formula; space group; method; remark; enthalpy of formation [eV per atom]
CuAgBa₂P₂; P6̄m2; PBEsol; -; -0.76
Li2InAlSe4; I-4; MACE-MPA-0 (machine-learned potential); -; -1.00
Al₃GaPAs₃; Pm; LDA; -; -0.46
Sn₂NbSr₃O₉; P3̄m1; PBEsol; -; -2.44
SnHfS2Se2; C2; r2SCAN; doubtful: it includes the strain energy of another functional's geometry; -0.85
PdZr₂Hf; P4/mmm; r2SCAN; -; -0.36
SrAlGa4; P6/mmm; r2SCAN+SOC; -; -0.27
MgSF; C2/m; SevenNet-0 (machine-learned potential); -; -2.06
PdHf₂Mg₂; I4/mmm; r2SCAN; -; -0.14
Zn₂HgMgTe₄; Cm; PBEsol; -; -0.42
GaPdLaN; P4/nmm; BEEF-vdW; -; -0.92
As₄O₂S₂TeSe; Cm; rVV10; -; -0.45
Ga₂InZnBa; Imm2; LDA; -; -0.42
Al₂Ca₂Se₅; P3̄m1; optB88-vdW; -; -1.44
PtSe; R3m; LDA; doubtful: it includes the strain energy of another functional's geometry; -0.15
GeSi₃C₃Sn; R3m; r2SCAN; -; 0.35
MoRb₂Cl₄Br₂; I4/mmm; r2SCAN; -; -1.64
Ni₅TiSb; P4/mmm; PET-OMat-S (machine-learned potential); -; -0.29
Pb₂GeSi₅; P3m1; LDA; -; 0.35
NiZnAl; P42/mmc; SevenNet-0 (machine-learned potential); -; -0.35
Al₂InTi₃; P4/mmm; vdW-DF3-opt1; doubtful: it includes the strain energy of another functional's geometry; -0.34
Rb3HCl2; P-3m1; LDA; doubtful: it includes the strain energy of another functional's geometry; -1.48
Ga₃RhCa; I4mm; PET-OMAD-S (machine-learned potential); -; -0.56
ZrV5Ga2N2; Amm2; WC; doubtful: it includes the strain energy of another functional's geometry; -0.88